Compound & Symmetry & System & Method & Remark & Formation energy from the elements [eV atom⁻¹] \\
\hline
HfTiB4 & I-4m2 & - & SevenNet-0+D3(BJ) (machine-learned potential) & - & -1.1 \\
RhSeI & #11 & sheet, 1 layer & rev-vdW-DF2 & - & -0.4 \\
Ba3Ag3AuIn2 & Cm & - & r²SCAN & - & -0.4 \\
Au2Cu3InSn6 & P-3m1 & - & PET-OMat-S (machine-learned potential) & - & -0.1 \\
CoAl$_{2}$Si$_{2}$ & #12 & - & LDA & doubtful: it includes the strain energy of another functional's geometry & -0.4 \\
Cd5HgS3Se3 & Cm & - & optPBE-vdW & doubtful: it includes the strain energy of another functional's geometry & -0.6 \\
PtPdSe$_{4}$ & #12 & - & LDA & doubtful: it includes the strain energy of another functional's geometry & -0.3 \\
Ca$_{3}$Y$_{3}$AsP$_{2}$S$_{3}$ & #8 & - & r²SCAN & - & -2.1 \\